compound & symmetry & theory & d character of the VBM (PBEsol+U+V) [%] & average Hubbard interaction ⟨U⟩ by the linear-response (LR) method [eV] & average metal–ligand intersite Hubbard V from linear response [eV] \\
\hline
FeS2O7 & C2 & PBEsol+U+V & 8 & 8.24 & 1.40 \\
FeS2O6F2 & C2 & PBEsol+U+V & 9 & 8.19 & 1.43 \\
Fe2P2O7 & C2/m & PBEsol+U+V & 26 & 7.45 & 1.03 \\
FeB2O3F2 & Cm & PBEsol+U+V & 47 & 7.06 & 1.00 \\
beta-FeLiPO4 & - & PBEsol+U+V & 18 & 7.48 & 0.99 \\
MnSO4 & Cmcm & PBEsol+U+V & 17 & 6.93 & 1.10 \\
sodium cobalt aluminum fluoride NaCoAlF6 & R3 & PBEsol+U+V & 43 & 7.44 & 1.28 \\
γ-MnO2H & P21/c & PBEsol+U+V & 24 & 6.88 & 0.93 \\
He2FeSiF6 & I4/mmm & PBEsol+U+V & 67 & 7.83 & 1.82 \\
potassium iron fluoride KFeF3 & Cmmm & PBEsol+U+V & 82 & 6.84 & 1.36 \\
Li3FeIn2O6 & C2/m & PBEsol+U+V & 11 & 5.61 & 0.72 \\
α-CrO2H & R3m & PBEsol+U+V & 23 & 6.39 & 0.96 \\